DFT results

| formula | symmetry | system | functional | remark | formation energy E_f [eV] |
|---|---|---|---|---|---|
| Y3Pd4 | R-3 | neutral N(i), 28-atom cell, Y-rich | LDA | doubtful: it includes the strain energy of another functional's geometry | -1.19 |